Calculated properties

Compound, Case, Functional, Remark, log10(k/s⁻¹) from the adsorbed state at 300 °C, log10(k/s⁻¹) from the adsorbed state at 400 °C
(101) face of α-cristobalite (SiO2) bearing 4.9 single silanols (≡Si–OH) per square nanometre, "reaction O-SiH2(SiH3)* + NH3 → O-SiH2(NH2)* + SiH4 (co-reactant's ligand exchange; following O-H* + Si3H8 → O-SiH2(SiH3)* + SiH4; the grafted Si is bonded to one O of the surface), 1.63 nm² surface cell", transition-state theory on RPBE//r2SCAN+rVV10, r2SCAN+rVV10 missed its lab check on barriers; a higher saddle may lie on the way, -3.0, -0.8